Computed values

## hexagonal Sr5V3O12I in P6_3/m
DFT (r2SCAN) results
magnetic moment per atom: 0.00 μB/atom

## wolframite-type InVO4 in P2/c
hybrid DFT (HSE06) results
calculated bandgap energy: 3.04 eV